First-principles data

Formula, Case, Theory, Remark, Result
gaseous SnCl2(NMe2), name: dichloro(dimethylamido)tin, PBE0-D3(BJ)//ωB97X-D3(BJ), not checked against measurements; the ion is at best metastable, AIE 8.02 eV
gaseous MnCp(NH3), name: ammine(cyclopentadienyl)manganese, ωB97M-V//ωB97X-D3(BJ), not checked against measurements, AIE 4.99 eV
gaseous Fe(CO)3(py), name: tricarbonyl(pyridine)iron, PBE0-D3(BJ)//ωB97X-D3(BJ), not checked against measurements; a ground state's spin is unsure, AIE 6.22 eV
gaseous VPhCl2, name: dichloro(phenyl)vanadium, ωB97M-V//ωB97X-D3(BJ), not checked against measurements, adiabatic ionization potential with rearrangement of the cation 8.12 eV
gaseous S(OtBu), name: (tert-butoxo)sulfur, ωB97M-V//ωB97X-D3(BJ), not checked against measurements, adiabatic ionization energy (cation is a weakly bound complex of fragments) 7.86 eV
gaseous TeH(NHtBu), name: (tert-butylamido)hydridotellurium, CCSD(T)//ωB97X-D3(BJ), not checked against measurements; the ion is at best metastable, AIE 7.56 eV
gaseous Cr(CO)5(CNMe), name: pentacarbonyl(methyl isocyanide)chromium, B2GP-PLYP-D3(BJ)//ωB97X-D3(BJ), not checked against measurements; the double hybrid and the other functionals disagree, AIE 8.43 eV
gaseous Cr(C2Me2)(CO)3, name: (2-butyne)tricarbonylchromium, ωB97M-V//ωB97X-D3(BJ), not checked against measurements; a ground state's spin is unsure, AIE 6.12 eV